First-principles data

Q: What does mBEEF give for Ni3Pb (Pm-3m) (remark: doubtful: it includes the strain energy of another functional's geometry)?
A: The formation energy is 0.1 eV per atom.

Q: What does PBEsol give for SrTa2O6 (P-31m) (-1.2% biaxial strain in the (10-10) plane) (remark: doubtful)?
A: The electron effective mass is 1.37 electron masses.

Task: estimate the SOGGA11 result for OsCuC5N6O (I4mm).
Answer: magnetic moment 0.1 μB per atom

Task: estimate the MS0 result for UIrGa5 (P4/mmm).
Answer: density of states within about 0.2 eV of the Fermi level 0.499 states/eV per atom